First-principles data

Ir interstitial in a-Nb<sub>2</sub>O<sub>5</sub>, charge: +3, configurational average over supercells by r2SCAN (remark: a learned potential made the glass; a saddle is unconfirmed) -> Bader charge of Ir (at the transition state of migration) 1.48 e, net spin moment (at the transition state of migration) 0.0 μB, distance from Ir to its nearest atom (at the transition state of migration) 1.95 Å, strain energy of the glass (at the transition state of migration) 4.65 eV
reaction SiH3N(CH3)2* → N(CH3)2* + SiH3* on Si-terminated MnP-type RhSi(011) (axes b < a < c) precovered with 10.1 F per nm², supercell area of 1.58 nm² by rev-vdW-DF2 (remark: this method missed its lab check on clean surfaces' barriers; the layer has a lower arrangement that the search missed; the barrier may be far too high, as the path may not begin at the reactant's lowest pose; the surface itself rearranges; counts from the reactant's rearranged layer; the top may be too high, as its layer is in a higher form than the reactant's; may include a further rebuilding of the surface; only an estimate, as no saddle converged; it binds differently on the clean surface; further bonds break past the saddle) -> energy of the transition state less that on the clean surface, both relative to the gas 0.42 eV
interstitial H in amorphous In2O3 (in cells of 150 atoms), charge -1 (hydroxyl), O–In bond lengths 2.10 and 2.33 Å, H to next O 1.84 Å by r2SCAN (remark: a learned potential made the glass; this method's wavenumbers just missed their lab check) -> harmonic O-H stretch wavenumber 3467 cm-1, O-H bond length 0.979 Å, Bader charge of H 0.58 e
amorphous phase of In-Ga-Zn-O with 3:1:1 cation stoichiometry, In atom (bonded to 5 O; 3.91 Å from the defect) at interstitial H (charge -1; as H on metal; nearest metals In at 1.8 Å, In at 1.9 Å, In at 3.1 Å, In at 3.3 Å and Ga at 3.4 Å) by r2SCAN (remark: such values missed their lab check, which had only other elements; a learned potential made the glass; usually not the lowest form at this charge) -> quadrupole coupling C_Q of ¹¹⁵In 248 MHz, field-gradient asymmetry η 0.53
SiC (P63mc), Si on C's site at the C core of the Frank partial of vacancy type, 4H polytype, Burgers vector 1/4[0001], line along ⟨11-20⟩, fault plane (0001), lowest core structure found, one defect per 12.3 Å of line by HSE06 on r²SCAN geometries (remark: the same calculation in r2SCAN missed its lab check in Si) -> binding energy to the dislocation (positive if they attract, Fermi level 0.74 eV above the valence band) 4.60 eV, binding energy to the dislocation (positive if they attract, Fermi level 2.27 eV above the valence band) 4.21 eV
encounter complex of the gas-phase protolysis Ti(CH<sub>3</sub>CH(CH<sub>3</sub>)O)4 + HCOOH → Ti(CH<sub>3</sub>CH(CH<sub>3</sub>)O)3(HCOO) + CH<sub>3</sub>CH(CH<sub>3</sub>)OH, calculated as a singlet by ωB97X-D3(BJ) -> Ti-O distance (bond that the reaction breaks) 1.92 Å, Ti-O Mayer bond order (bond that the reaction breaks) 0.63, H-O distance (bond that the reaction breaks) 1.06 Å, H-O Mayer bond order (bond that the reaction breaks) 0.77, Ti-O distance (bond that the reaction forms) 2.29 Å, Ti-O Mayer bond order (bond that the reaction forms) 0.30
defect complex of an oxygen vacancy and an added fluorine atom near the a-La<sub>2</sub>O<sub>3</sub>/a-SiO<sub>2</sub> heterointerface, distance from interface 1 into the amorphous SiO<sub>2</sub>: 0.3 Å by r2SCAN (remark: one site in one model; not checked against measurements) -> passivation reaction energy (negative if exothermic) exchanging atoms with F2 molecules (Fermi level at mid-gap of amorphous La2O3) -5.95 eV, passivation reaction energy (negative if exothermic) from HF, releasing 1/2 H2 (Fermi level at mid-gap of amorphous La2O3) -3.14 eV
amorphous In-Ga oxide (In:Ga = 1:1), O atom (of those within 4 Å) whose 1s level changes most at an O vacancy (charge 0) by HSE06 ΔSCF on r²SCAN geometries (remark: not checked against measurements; a learned potential made the glass; some sites may ionize in a larger cell; some sites aren't minima in HSE06; some sites include a lasting rearrangement of the glass) -> core-level O 1s binding-energy shift (relative to its element's mean in the defect-free film, mean over 32 sites) -0.07 eV, core-level O 1s binding-energy shift (relative to its element's mean in the defect-free film, lowest of 32 sites) -0.94 eV, core-level O 1s binding-energy shift (relative to its element's mean in the defect-free film, highest of 32 sites) 1.23 eV, scatter (1σ) of the core-level O 1s binding-energy shift (over 32 sites) 0.52 eV, core-level O 1s binding-energy shift (relative to its element's mean in the defect-free film, mean over the 5 sites where it's bonded to 3 Ga) 0.86 eV, core-level O 1s binding-energy shift (relative to its element's mean in the defect-free film, mean over the 11 sites where it's bonded to 2 In and 1 Ga) -0.32 eV
hydroxylated α-Al2O3(0001), with 15.3 bridging OH per nm², band of the symmetric Hf-O stretch of O bonded to two Al and Hf (mixed with the skeletal bend at Al bonded to six O; symmetric Al-O stretch of O bonded to two Al and Hf; one mode per cell) at the reacting site after the step O-H* + (O)2HfCl2* → (O)3HfCl* + HCl (earlier: HfCl4 binds at O-H and loses Cl as HCl, then the grafted group loses Cl as HCl to another O-H), 1.4 nm² cell by r²SCAN+rVV10 (remark: such values missed their lab check in r2SCAN+rVV10; the product may have lower forms) -> harmonic wavenumber 887 cm-1, harmonic wavenumber with D in place of H 887 cm-1
bilayer of MoSiGeN4 (N-Ge-N-Mo-N-Si-N from the bottom) on WSi2N4 in AbBcBbA BcCaCcB stacking, anion positions in capital letters, lowest plane first, strained to remove the lattice mismatch by rev-vdW-DF2 (remark: not checked against measurements) -> valence band maximum relative to the vacuum above -4.579 eV, conduction band minimum relative to the vacuum above -3.953 eV
a-GaZnO (Ga:Zn = 2:1), Ga atom (bonded to 4 O; to 5 O without the defect; 2.80 Å from the defect) at interstitial H (charge -1; as a hydroxyl; nearest metals Ga at 2.4 Å, Zn at 2.7 Å, Ga at 2.8 Å, Ga at 3.0 Å and Ga at 3.0 Å) by r2SCAN (remark: not checked against measurements; a learned potential made the glass; metals trap two of the electrons; without the cell's charged background, about 0.2 eV higher per unit of positive charge; with the core hole its sign may differ) -> initial-state Ga 1s binding-energy shift (relative to its element's mean in the defect-free film) -0.07 eV, initial-state Ga 1s binding-energy shift (relative to the same atom without the defect) -0.03 eV
melt-quenched amorphous InGaZnO<sub>4</sub> (quench rate 3 K/ps), Zn atom (bonded to 4 O; 3.69 Å from the defect) at an O vacancy (charge +2; the missing O was bonded to 2 In and 1 Ga; nearest metals Ga at 2.3 Å, In at 2.5 Å, Zn at 2.6 Å, In at 2.9 Å and Zn at 3.2 Å) by r2SCAN (remark: not checked against measurements; a learned potential made the glass; includes a lasting rearrangement of the glass; without the cell's charged background, about 0.2 eV higher per unit of positive charge; with the core hole its sign may differ) -> initial-state Zn 1s binding-energy shift (relative to its element's mean in the defect-free film) -0.04 eV, initial-state Zn 1s binding-energy shift (relative to the same atom without the defect) 0.15 eV
short-circuited MoN(0001)/ZrO<sub>2</sub>(001)/MoN(0001) capacitor with a polar Pca2_1 film and Mo-terminated electrodes, t<sub>FE</sub> = 8 cation layers, MoN (NiAs type) strained to the FE, abrupt interfaces, single domain, P referenced to Fm-3m fluorite by PBEsol on r²SCAN+rVV10 geometries (remark: the same calculation in r2SCAN+rVV10 missed its lab check; the electrode is strained by up to 7.6%; includes any change in the interface's bonding) -> change in the electron barrier on polarization switching (pointing away from the electrode minus toward it) -0.88 eV
a-InZnO (In:Zn = 5:1), O atom (bonded to 4 In; to 3 In without the defect; 2.73 Å from the defect) at an O vacancy holding two H (charge +2; as one H on metal and a hydroxyl; the missing O was bonded to 3 In; nearest metals In at 2.0 Å, In at 2.1 Å, In at 2.3 Å, Zn at 3.4 Å and In at 3.6 Å) by r2SCAN (remark: such values missed their lab check; a learned potential made the glass; the sign means little, as η is near 1) -> quadrupole coupling C_Q of ¹⁷O -2.32 MHz, field-gradient asymmetry η 0.99
HfO<sub>2</sub>(001) (monoclinic, fluorinated, bridging F: 7.6 nm⁻²), surface Hf atom (bonded to 4 O and 2 F, and to Cl of the adsorbate; 1.0 Å below the adsorbate-free surface's top heavy atom) beside intact adsorbed TiCl4, adsorbed at a surface density of 0.95 × 10¹⁴ per cm² by r²SCAN ΔSCF on r²SCAN+rVV10 geometries (remark: its lab check passed, but had no case like this; one of several forms of this termination; the surface is metastable, as it has a lower form; less sure for a transition metal in a compound) -> core-level Hf 4f7/2 binding-energy shift (relative to the substrate's own line) 0.06 eV, initial-state part of the Hf 4f7/2 shift (relative to the substrate's own line) -0.13 eV, final-state (screening) part of the Hf 4f7/2 shift (relative to the substrate's own line) 0.19 eV
Pt<sub>2</sub>Al<sub>3</sub> (P-3m1) by PBEsol on rescaled r²SCAN geometries (remark: not checked against measurements) -> bulk ballistic conductance per area at 300 K (along [11-20]) 0.485 ×10¹⁵ S/m²
aqueous cleavage of the Si-Si bond of Si(OH)-Si at a corner of a ten-atom cage cut from silicon and capped with H, as on a (111) face (a cluster model of silicon) by water (helped by H3PO4), 3 additional explicit water molecules, 1 M etchant, associative mechanism by r²SCAN-D4/SMD//B3LYP-D4 (remark: this method missed its lab check; in ωB97M-V/SMD it lies below a neighboring minimum, so is no barrier from that side) -> Gibbs energy of the third transition state relative to the separated reactants (2 H transfers, 25 °C) 82.5 kJ/mol
Ga vacancy with added 2 H near the interface of pseudomorphic Al0.25Ga0.75N on GaN(0001), 4.2 Å into the Al0.25Ga0.75N from interface 1, the Ga face, (0001), of GaN against Al0.25Ga0.75N by HSE06 (remark: one site in one model; this method missed its lab check) -> transition level above valence band of GaN (0/-1) 1.18 eV
amorphous phase of In-Ga-Zn-O with 2:1:2 cation stoichiometry, 14 Ga atoms, quenched sample no. 7, free of defects by r²SCAN with semicore states (remark: such values missed their lab check; a learned potential made the glass) -> mean size of the quadrupole coupling C_Q of ⁷¹Ga (over all) 17.4 MHz, mean size of the quadrupole coupling C_Q of ⁷¹Ga (over the 7 bonded to 4 O) 16.9 MHz, mean size of the quadrupole coupling C_Q of ⁷¹Ga (over the 7 bonded to 5 O) 17.8 MHz
reaction TaH(NH2)Cp2* → TaHCp2(NH)* + H* on N-terminated ε-TaN(10-11) by r²SCAN+rVV10//rev-vdW-DF2 (remark: the same calculation in rev-vdW-DF2 missed its lab check; an adsorbate's ring lies on the surface, and has nearly left its metal) -> activation barrier from the adsorbed reactant 0.62 eV
amorphous phase of In-Ga-Zn-O with 2:3:1 cation stoichiometry, O atom (bonded to 1 In and 2 Ga; 2.88 Å from the defect) at an O vacancy holding one H (charge -1; as H on metal; the missing O was bonded to 1 In, 1 Ga and 1 Zn; nearest metals In at 1.8 Å, Zn at 2.1 Å, Ga at 2.3 Å, In at 3.2 Å and In at 3.3 Å) by r2SCAN (remark: such values missed their lab check; a learned potential made the glass; it may ionize in a larger cell; metals trap two of the electrons, and in HSE06 such forms are almost never as stable as charge +1; includes a lasting rearrangement of the glass) -> quadrupole coupling C_Q of ¹⁷O 3.68 MHz, field-gradient asymmetry η 0.34
a-InZnO (In:Zn = 1:1), Zn atom (bonded to 4 O; 3.81 Å from the defect) at an O vacancy (charge +2; the missing O was bonded to 4 In; nearest metals In at 2.6 Å, In at 2.7 Å, In at 2.7 Å, In at 2.8 Å and Zn at 3.4 Å) by r2SCAN (remark: such values missed their lab check; a learned potential made the glass; includes a lasting rearrangement of the glass) -> quadrupole coupling C_Q of ⁶⁷Zn -23.6 MHz, field-gradient asymmetry η 0.69
amorphous phase of In-Ga-Zn-O with 3:2:1 cation stoichiometry, O atom (neighbours In at 2.16 Å (which has 6 O), In at 2.16 Å (5 O), In at 2.18 Å (5 O), In at 2.24 Å (6 O)), pristine, quenched model 7, 1 eV broadening, energies calibrated against the measured ZnO peak by r²SCAN with half a core hole (remark: not checked against measurements; a learned potential made the glass) -> peak cross-section of the O K-edge absorption (1st of 3 peaks) 1.13 Mb, peak cross-section of the O K-edge absorption (2nd of 3 peaks) 1.20 Mb, peak cross-section of the O K-edge absorption (3rd of 3 peaks) 1.26 Mb
a-InGaO (In:Ga = 2:1), nearest metal to an H on metal at an O vacancy holding one H (charge -1; with two electrons trapped on metals) by HSE06 ΔSCF on r²SCAN geometries (remark: not checked against measurements; a learned potential made the glass; most sites may ionize in a larger cell; some sites aren't minima in HSE06; some sites include a lasting rearrangement of the glass; most sites are probably less stable than at charge +1) -> scatter (1σ) of the core-level Ga 2p binding-energy shift (over 15 sites where that is Ga) 0.33 eV